{"compound": "monoclinic sodium azide", "system": "4.5 GPa", "method": "PBEsol", "orientationally averaged effective hole mass (harmonic average) [m₀]": 2.290}
{"compound": "Ga2Ru", "space_group": "P4/mmm", "method": "PBE", "remark": "without LO-TO splitting", "highest optical phonon frequency at Γ [1/cm]": 267}
{"compound": "HfZr5N6", "space_group": "Pmmm", "system": "under +5.4% shear between [010] and [100]", "method": "PBEsol", "average distance from each atom to its closest neighbor [angstrom]": 2.262, "minimum first-shell coordination distance d_min of Zr [angstrom]": 2.269, "longest Zr–X distance (X = first-shell neighbor) [angstrom]": 2.303}
{"compound": "La5Pb3", "space_group": "P63/mcm", "system": "ε_biax = +2.4% in the (0001) plane, all other strains zero", "method": "PBE", "mean density of states in a window of roughly ±0.4 eV centred on E_F [states/eV per atom]": 1.159, "E_strained − E_unstrained [meV atom⁻¹]": 14.57, "avg. in-plane stress (+ = tension) [GPa]": 2.581}
{"compound": "In5Al2As5Sb2", "space_group": "R3m", "method": "r2SCAN", "lattice parameter a [angstrom]": 4.329, "c [angstrom]": 74.25, "density [g/cm³]": 5.151, "average distance from each atom to its closest neighbor [angstrom]": 2.593}
{"compound": "GaAl2N3", "space_group": "P-3m1", "system": "(10-10)-plane biaxial strain: +3.6%", "method": "PBEsol", "static dielectric constant ε_0": 50.9}
{"compound": "silicon dioxide (SiO2)", "space_group": "Cc", "system": "under uniaxial strain of -3.6% in the [010] direction", "method": "LDA", "computed bandgap energy [eV]": 5.63, "lab value": "unstrained SiO2 (amorphous, fused silica): band gap = 9.0 eV (298 K)"}
{"compound": "IrPt7Si8", "space_group": "Pm", "method": "PBEsol", "remark": "doubtful: it includes the strain energy of another functional's geometry", "formation energy [eV atom⁻¹]": -0.74}
{"compound": "CdZn2In2O6", "space_group": "R3m", "system": "(11-20)-plane biaxial strain: +1.6%", "method": "PBE", "orientationally averaged effective hole mass (harmonic average) [m₀]": 0.847}
{"compound": "nickel(II) selenide (NiSe)", "space_group": "Fm-3m", "system": "(001)-plane biaxial strain: +1.5%", "method": "PET-OMAD-S (machine-learned potential)", "E_strained − E_unstrained [meV atom⁻¹]": 5.764, "avg. in-plane stress (+ = tension) [GPa]": 4.049}
{"compound": "PbCdSeTe", "space_group": "Amm2", "method": "PBE", "atomic volume [Å^3/atom]": 31.1}
{"compound": "ordered GaP0.25As0.75", "space_group": "Amm2", "method": "PET-MAD-S 1.6 (machine-learned potential)", "formation energy [eV atom⁻¹]": -0.46}
{"compound": "Hg2ZnTe3", "space_group": "Imm2", "system": "under uniaxial strain of -0.75% in the [100] direction", "method": "Stillinger-Weber (force field)", "E_strained − E_unstrained [meV atom⁻¹]": 0.286, "σ (uniaxial, tension positive) [GPa]": -0.381}
{"compound": "lead zirconium oxide (PbZrO3)", "space_group": "Cmcm", "system": "under uniaxial strain of +2.4% in the [100] direction", "method": "PET-OMat-S (machine-learned potential)", "E_strained − E_unstrained [meV atom⁻¹]": 5.225, "σ (uniaxial, tension positive) [GPa]": 4.708}
{"compound": "ordered Ge0.5Si2.5N4", "space_group": "Pm", "system": "(001)-plane biaxial strain: -2%", "method": "HSE06@PBE", "computed smallest direct gap [eV]": 5.870}
{"compound": "cubic K2PtBr6", "space_group": "Fm-3m", "system": "+1.2% shear strain between [110] and [001]", "method": "PBE0@PBE", "computed bandgap energy [eV]": 2.78}
{"compound": "Ti2Mo2Co5Ni", "space_group": "P4/mmm", "method": "SevenNet-0 (machine-learned potential)", "lowest q = 0 optical phonon frequency ν_opt (minus sign if imaginary) [1/cm]": 60.12}
{"compound": "ordered GaSb0.5As0.5", "space_group": "F-43m", "method": "PBEsol", "atomic volume [Å^3/atom]": 25.6}
{"compound": "ordered CuIn0.5Ga0.5O2", "space_group": "P-3m1", "system": "under uniaxial strain of +2.4% in the [1-100] direction", "method": "PBEsol+U", "atomic volume [Å^3/atom]": 12.7}
{"compound": "CaZrO3", "space_group": "P3m1", "system": "-2% biaxial strain in the (0001) plane", "method": "GW (G0W0 from PBE)", "computed bandgap energy [eV]": 5.33}
{"compound": "LiAgSe", "space_group": "P4/nmm", "system": "(001)-plane biaxial strain: -1%", "method": "revTPSS", "E_strained − E_unstrained [meV atom⁻¹]": 1.696, "avg. in-plane stress (+ = tension) [GPa]": -0.880}
{"compound": "ordered Sn0.25Ge0.75C", "space_group": "C2/m", "method": "r2SCAN", "atomic volume [Å^3/atom]": 13.4}
{"compound": "RbAu4In2", "space_group": "I4/mcm", "system": "under uniaxial strain of -0.8% in the [001] direction", "method": "PBEsol", "computed bandgap energy [eV]": 0.00}
{"compound": "MoZn3", "space_group": "Pm-3m", "method": "PBEsol", "mean density of states in a window of roughly ±0.2 eV centred on E_F [states/eV per atom]": 0.253, "average electron speed at the Fermi level [10⁵ m/s]": 5.021}